ordered SrBr$_{0.75}$Cl$_{1.25}$ in Pm, monoclinic
functional: r2SCAN meta-GGA
d$_{min}$(Br–first shell): 3.030 Å
first-shell Br bond distance (max.): 3.148 Å